r²SCAN predicts that PtHfGe (P6_3mc) has a formation energy from the elements of -1.03 eV atom⁻¹.